r2SCAN+rVV10 run on CaSr2O3 (space group P-3m1, No. 164) finished: compression modulus = 103 GPa
r2SCAN+rVV10 run on Zn3CdO4 (space group P21, No. 4), (102) surface (remark: about 0.4 eV less on a face of like energy) finished: ionization potential (semilocal DFT) = 5.96 eV, semi-local DFT electron affinity (EA) = 5.20 eV
r²SCAN run on SnTa6Te (space group Cmcm, No. 63) finished: enthalpy of formation = -0.02 eV per atom
r²SCAN run on Ga2VO8As (space group Amm2, No. 38) finished: mass density = 4.81 g/cm^3, decomposition energy (negative if stable) = 14 meV/atom, cohesive energy E_c = 4.97 eV per atom
HSE06 run on Zn3HgSi21P3 (space group P-3m1, No. 164) finished: calculated direct band gap = 1.37 eV
HSE06 run on CsAlTe2 (space group C2/c) finished: calculated electronic band gap = 2.83 eV
r²SCAN run on Al7Hf2NaSi (space group P4/nmm, No. 129) finished: mass density = 5.04 g/cm^3, decomposition energy (negative if stable) = 79 meV/atom, cohesive energy E_c = 4.25 eV per atom, D(E_F) = 0.42 per eV per atom
r²SCAN run on Cu4Nd3Ge4 (space group Immm, No. 71), (114) surface finished: work function φ = 3.75 eV
r2SCAN+rVV10 run on TlW3Te3 (space group P63/m) finished: mean atomic volume = 26.1 Å³/atom
r²SCAN run on Nb4MnBa6O18 (space group R-3m, No. 166) finished: magnetic moment = 0.00 μ_B/atom
an optimally tuned hybrid (PBE-based) run on TiHfMg2N4 (space group P2/m, No. 10) finished: optimally tuned α_SR = 15.7 %, spatial spread of the Wannier orbital on which the hybrid functional is tuned = 1.80 Å²
r2SCAN+rVV10 run on WTiO5 (space group C2/m, No. 12) finished: magnetic moment = 0.00 μ_B/atom
r²SCAN run on Co2LuSi2 (space group I4/mmm, No. 139) finished: enthalpy of formation = -0.74 eV per atom
r²SCAN run on AuTaN2 (space group P42/mcm) finished: magnetic moment = 0.00 μ_B/atom
r2SCAN+rVV10 run on H4Si2C2OF2 (space group Imm2), (021) surface finished: surface energy per unit area = 0.26 J/m²
an optimally tuned hybrid (PBE-based) run on wurtz-stannite CdCu2SiSe4 finished: optimally tuned α_SR = 26.6 %, spatial spread of the Wannier orbital on which the hybrid functional is tuned = 4.34 Å²
HSE06 with spin-orbit coupling where it matters, averaged at 300 K, over all directions run on Al2Cu2Te3Se (space group P2221, No. 17) finished: avg. m_h* at the HSE06 level = 0.59 m0
r²SCAN run on Ga2Co3Mn3 (space group Pmmm, No. 47) finished: compression modulus = 103 GPa
RPBE run on LaNiO2 (space group P4/mmm), (001) surface finished: CO adsorption energy using the revised PBE functional of Hammer, Hansen and Nørskov = -0.74 eV
r²SCAN run on BaSc2RuGe (space group P4/nmm) finished: magnetic moment = 0.00 μ_B/atom
r²SCAN run on Ga2IrNi (space group Fm-3m, No. 225) finished: magnetic moment = 0.00 μ_B/atom
HSE06 run on SrHfB2O6 (space group R-3, No. 148) (remark: without LO-TO splitting) finished: top zone-centre optical mode = 1273 cm⁻¹
HSE06 run on Au4CaBaO8 (space group I-4, No. 82) finished: magnetic moment = 0.00 μ_B/atom
r²SCAN run on In2PbSrGe8N14 (space group P1, No. 1), (01-1) surface finished: surface energy per unit area = 1.59 J/m²
r2SCAN, against HSE06's band edges run on PbCa3S4 (space group C2/m, No. 12), phosphorus-on-sulfur substitution (P_S) finished: dopant acceptor ionization energy E_A − E_V = 0.63 eV
G₀W₀@r2SCAN (with r2SCAN's spin-orbit coupling added) run on Cd3Sn2TeI4Br4 (space group P-3m1) finished: calculated minimum direct band gap (G0W0+SOC) = 1.26 eV, calculated energy of the minimum direct gap above E_g in G₀W₀ with SO coupling = 0.00 eV
r²SCAN run on Ba24AgIn16P31 (space group P1) finished: compression modulus = 43 GPa
r²SCAN run on Al7Zn16Ag7Tl2Te32 (space group Cm, No. 8) finished: mass density = 5.57 g/cm^3, decomposition energy (negative if stable) = 34 meV/atom, cohesive energy E_c = 2.74 eV per atom
r²SCAN run on AlB2-type GdB2, (11-20) surface finished: work function φ = 2.90 eV
r²SCAN run on V3NiCsO9 (space group P-6c2, No. 188) finished: rigidity modulus = 25 GPa, modulus of elasticity = 65 GPa
r²SCAN run on Pd7Co (space group I4/mmm, No. 139) finished: magnetic moment = 0.55 μ_B/atom
HSE06 run on Rb2CaSiO4 (space group I-4) finished: magnetic moment = 0.00 μ_B/atom